Task: estimate the HSE06 result for a two-dimensional (2D) nanosheet of MoSeTe (remark: doubtful).
Answer: electron affinity χ 4.15 eV

Task: estimate the PET-MAD-S 1.6 (machine-learned potential) result for HfTiC in R3m, no. 160 (remark: without LO-TO splitting).
Answer: highest optical phonon frequency at Γ 570 1/cm

Task: estimate the PBE+D3(BJ) result for Ga4TeSe3 in P3m1, no. 156.
Answer: formation energy -0.48 eV per atom

Task: estimate the GW (G₀W₀@LDA) result for LiCuO2 in C2/m, no. 12.
Answer: computed minimum vertical band gap 2.048 eV

Q: What does HSE06 give for NaLuTi2O6 in Amm2, no. 38 (under 5 GPa pressure)?
A: The computed energy gap is 3.95 eV.

Task: estimate the PBEsol result for LiZnC12 in P6/mmm.
Answer: bulk modulus 96 GPa

Q: What does rev-vdW-DF2 give for FeCo3 in P4/mmm, no. 123?
A: The net spin moment is 1.79 μ_B/atom.

Task: estimate the PBE result for LaCo4Si12 in Im-3.
Answer: net spin moment 0.00 μ_B/atom